Simulation summary

At the PET-OMAD-S (machine-learned potential) level, Li₂CdSnGe₂ [#160] shows a lowest Γ-point phonon frequency excluding acoustic modes (imaginary reported as negative) of 34.31 cm⁻¹.
According to optB88-vdW, Cu3Au-type TiPt₃ (remark: doubtful: it includes the strain energy of another functional's geometry) has a heat of formation of -0.87 eV atom⁻¹.
At the PBE level, HfZrO4 [P21] (remark: doubtful) shows a harmonic mean of the directional hole effective masses of 2.362 m_0.
According to PBEsol, Ta₅NbN₆ [#189] has a heat of formation of -1.39 eV atom⁻¹.
According to HSE06@PBE, LiPN2 [I-42d] has a computed electronic band gap of 5.11 eV.
At the r²SCAN level, AgAlTe2 [Fdd2] shows a lattice parameter a of 9.013 Å, a lattice parameter b of 9.012 Å, a c-axis lattice parameter of 12.09 Å, a volumetric mass density of 5.277 g cm⁻³, an average nearest-neighbor distance of 2.674 Å and an average bond length from Al to its 4 closest atoms of 2.634 Å.
According to HSE06@PBE, Ge3Si3N8 [P31c] has a computed largest energy gap near the Fermi level of 4.838 eV and a computed energy of the lowest unoccupied state relative to the highest occupied state of 4.838 eV.
According to PET-OMat-S (machine-learned potential), the (112̄0) face of Hg₂Mg₃S₄Se [#160] (4.1 Å slab) has a specific surface energy of 0.28 J m⁻².